Compound  Space group  System  Theory  Remark  Result
NH3 on alpha-Al2O3(0001) bearing 5.1 singly coordinated OH and 5.1 bridging OH per nm²  -  coverage 0.73 per nm², reacted: NH4 (with H from the surface, unbound)  ωB97M-V//r²SCAN+rVV10  not checked against measurements; other products may be lower  adsorption energy with surface reaction, referenced to the gas-phase molecule (exothermic negative) -1.80 eV
In-Ga-Zn oxide (amorphous, 1:3:2 metal atomic ratio)  -  O atom (bonded to 1 In, 1 Ga and 1 Zn; 3.26 Å from the defect) at interstitial H (charge +1; as a hydroxyl; nearest metals Ga at 2.4 Å, Zn at 2.5 Å, Ga at 2.9 Å, In at 3.0 Å and In at 3.0 Å)  LAK on r²SCAN geometries  such values missed their lab check; a learned potential made the glass  C_Q(¹⁷O) 4.22 MHz
polar orthorhombic (Pca21) ZrO2 with Lu on 12.5% of the cation sites and Ta on 12.5% of the cation sites  -  cell relaxed to zero stress, single Zr24Lu4Ta4O64 SQS, lowest-energy polarization inversion path found with no imposed uniformity, 32 f.u.  HSE06 on r²SCAN+rVV10 geometries  not checked against measurements  energy barrier for polarization reversal 24.2 meV per formula unit
Te-doped 3C-SiC (F-43m) with 3.12% of the C sites substituted (1.5×10²¹ cm⁻³)  -  periodic charge-neutral doping, pristine r2SCAN lattice constants, SOC not included  TASK on r²SCAN geometries  the same calculation in HSE06 missed its lab check  computed Δ(EC − EV) of the pristine host with the same density n of jellium-compensated electrons -0.087 eV; optical mass of the pristine host at the same free-electron density with compensating jellium 0.382 m_0; unscreened plasma energy ħω_p of the undoped host at the same electron density in jellium 3.30 eV
SiClI2(ads) → SiClI(ads) + I(ads) on NiSi(111) with mixed Ni/Si termination  -  -  r²SCAN+rVV10//rev-vdW-DF2  the same calculation in rev-vdW-DF2 missed its lab check  activation barrier relative to the adsorbed reactant 0.06 eV
Ga substituting for Al at the 180° domain wall on (21-30) in wurtzite AlN  -  IDB* structure, kink-kink separation 2.5 cells, kink-mediated wall motion using the existing kinks, defect charge state q = 0, areal density 1/(82 Å²) on the wall  r²SCAN on r²SCAN+rVV10 geometries  not checked against measurements  Ea for the wall step through the defect, easier direction 1.034 eV; barrier to the wall stepping through the defect in the less favorable direction 1.035 eV; overall barrier to wall passage through the defect, lower-barrier direction 1.143 eV; overall migration barrier of the domain wall past the defect in the harder direction 1.143 eV; clean-wall barrier for an equal wall area 1.027 eV
amorphous Si3N4 with 4.3 NH2 and 4.3 NH per nm²  -  tetrakis(tert-butoxo)hafnium adsorbed on a full inhibitor layer of butanal (bound by butanal → C4H8O*; 0.9 per nm²), 1.16 nm² cell, gas at 10 Pa  transition-state theory on optB88-vdW//r²SCAN+rVV10  not checked against measurements; crowded by its periodic images; one patch of a glass that a learned potential made; the slab has a lower form; with estimated vibrations  log10 of the equilibrium fractional coverage by the intact molecule at 250 °C, ignoring reactions -0.3
Mo3Si  Pm-3n  Al on Mo's site  LAK + defect scattering theory  not checked against measurements  residual resistivity per atomic percent in the dilute limit 15.4 μΩ cm per at.%